The reaction O-H* + CoCp2 → O-Co(C5H5)* + CpH (CoCp2 = bis(cyclopentadienyl)cobalt) at a full inhibitor layer of acetic acid (bound by AcOH + OH* → C2H3O2* + H2O; 3.4 per nm²), less one molecule per cell, on non-crystalline SiO<sub>2</sub> with 4.1 surface OH groups per square nanometer (in-plane cell area 1.45 nm²) was studied in r2SCAN+rVV10 (remark: one patch of a glass that a learned potential made; the slab has a lower form), where its H–C distance of the forming or breaking bond in the activated complex equals 1.38 Å, its Co–O distance of the forming or breaking bond in the activated complex equals 1.98 Å, its O–H distance of the forming or breaking bond in the activated complex equals 1.24 Å, its TS Co–C distance (reacting, shortest of 5) equals 2.11 Å and its longest of 5 reacting Co–C distances in the TS geometry equals 3.17 Å.
The reaction Hf(NMe2)4 → C8H23HfN4* + H* (by C-H scission, on the surface's metal atoms; Hf(NMe2)4 = tetrakis(dimethylamido)hafnium) on molybdenum (110) surface with an ordered (2×1) oxygen adlayer in three-fold hollows at half-monolayer coverage (in-plane cell area 1.12 nm²) was studied in rev-vdW-DF2//r2SCAN+rVV10 (remark: r2SCAN+rVV10 missed its lab check on barriers; a lower path may exist; crowded by its periodic images; other bonds change too; the adsorbed molecule has a nearly broken bond), where its activation energy from the adsorbed state equals 0.74 eV.
gaseous FeOF2⁺ (quartet, cation of: difluorooxoiron) was studied in ωB97M-V//ωB97X-D3(BJ) (remark: a ground state's spin is unsure; spin-contaminated), where its sextet–quartet electronic energy gap, E(sextet) − E(quartet) equals 0.29 eV.
The reaction Si-O + NH3 → Si-NH2 + H-O of one molecule with one Si-O bond in amorphous SiOCN (hydrogen content 11 at.%, cell composition Si<sub>40</sub>O<sub>40</sub>N<sub>18</sub>C<sub>10</sub>H<sub>14</sub>) (one bond selected for low TS and product energies, r = 1.65 Å, CN(attacked Si) = 2 O + 2 N, CN(leaving O) = 2 Si, angle at the leaving atom 134°) was studied in r2SCAN on r2SCAN+rVV10 geometries (remark: the same calculation in r2SCAN+rVV10 missed its lab check on reaction energies; the glass is a bond-switching model), where its reaction energy relative to the gas-phase molecule and the pristine glass (negative = exothermic) equals -0.72 eV.
Within one-shot HSE06 on r2SCAN+rVV10 orbitals and geometries, an isolated slab of 5 cation layers cleaved from bulk Fm-3m fluorite CeO<sub>2</sub> parallel to (111) (H<sub>2</sub>O coverage of 7 per 51 Å² on each side) (remark: not checked against measurements; some molecules are loosely bound and turn easily; sensitive to the arrangement of H) is found to have a change in ionization potential relative to the bare film (from the bulk VBM, averaged over both surfaces) of -0.67 eV.
Within LAK on r2SCAN geometries, an O atom (of a hydroxyl; neighbours Zn at 1.99 Å (which has 4 O), Zn at 2.07 Å (4 O), Zn at 2.08 Å (5 O); H at 0.988 Å; 0.99 Å from the defect) at interstitial H (charge -1; as a hydroxyl; nearest metals Zn at 2.3 Å, Zn at 2.6 Å, Zn at 2.6 Å, In at 2.7 Å and Zn at 2.9 Å) in amorphous InGaZnO4 (cooled at 3 K/ps) (remark: such values missed their lab check; a learned potential made the glass; metals trap two of the electrons, and in HSE06 such forms are almost never as stable as charge +1; includes a lasting rearrangement of the glass) is found to have a NQCC C_Q for ¹⁷O of -5.15 MHz and an EFG asymmetry parameter η of 0.76.
the gas-phase oxidative addition Mo(CO)5 + CH3OH → MoH(CH3O)(CO)5 was studied in ωB97M-V//ωB97X-D3(BJ) (remark: this method missed its lab check on transition metals' reaction enthalpies), where its 298 K reaction enthalpy equals 6.5 kJ/mol, its ΔG<sub>rxn</sub> (100 °C, 1 bar) equals 62.3 kJ/mol, its ΔG<sub>rxn</sub> (200 °C, 1 bar) equals 77.5 kJ/mol, its ΔG<sub>rxn</sub> (300 °C, 1 bar) equals 92.6 kJ/mol and its ΔG<sub>rxn</sub> (400 °C, 1 bar) equals 107.4 kJ/mol.
Within HSE06 on r2SCAN geometries, a Zn atom (with a share of the trapped electrons; neighbours O at 1.92, 1.96 and 2.33 Å; nearest metal In at 2.61 Å; 2.41 Å from the defect) at interstitial H (charge -1; as a hydroxyl; nearest metals Zn at 2.4 Å, In at 2.7 Å, In at 2.8 Å, Ga at 2.9 Å and In at 3.1 Å) in In-Ga-Zn oxide (amorphous, 2:2:1 metal atomic ratio) (remark: such values missed their lab check; a learned potential made the glass; metals trap two of the electrons, and in HSE06 such forms are almost never as stable as charge +1) is found to have a ⁶⁷Zn quadrupolar coupling constant C_Q of 33.0 MHz and an EFG asymmetry parameter η of 0.34.
the aqueous cleavage of the Si-Si bond of Si(BH3⁻)(SiH3)(OH)-SiH3 (a cluster model of silicon with boron) by water (neat H₂O, 3 added explicit H₂O, direct route other than the lowest-lying one located, no intermediate adduct) was studied in r2SCAN-D4/SMD//B3LYP-D4 (remark: this method missed its lab check), where its ΔG‡(25 °C, largest rise from reactants or any earlier minimum) equals 114.0 kJ/mol.
Within DD-RSH-CAM, the point defect Ru<sub>i</sub> in 2H-MoSe<sub>2</sub> (P6<sub>3</sub>/mmc, no. 194) is found to have a nearest-neighbour Ru–Se distance, charge state +1 of 2.36 Å, a nearest-neighbour Ru–Se distance, charge state 0 of 2.33 Å, a nearest-neighbour Ru–Se distance, charge state -1 of 2.31 Å and a nearest-neighbour Ru–Se distance, charge state -2 of 2.30 Å.
Co(0001) with adsorbed Co(C<sub>2</sub>H<sub>4</sub>)Cl was studied in rev-vdW-DF2, where its shortest bond from adsorbate Co to surface Co equals 2.23 Å, its minimum bond length from adsorbed-species carbon to surface cobalt equals 2.06 Å, its minimum bond length from adsorbed-species chlorine to surface cobalt equals 2.36 Å, its d_Co–C of the adsorbed species equals 2.04 Å, its length of the longest C-H bond within the adsorbed species equals 1.13 Å and its C–C bond distance in the adsorbate equals 1.50 Å.
Within r2SCAN+rVV10, a C atom (bonded to H, N and C; one of 2 alike) of intact adsorbed pyridine on bare Ge(100) in the p(2×2) buckled-dimer reconstruction (0.78 nm⁻² coverage) is found to have a C–H bond length of 1.08 Å, a C–N bond length of 1.34 Å, a bond distance R(C–C) of 1.38 Å and a vertical distance above the highest heavy atom of the adsorbate-free surface of 2.1 Å.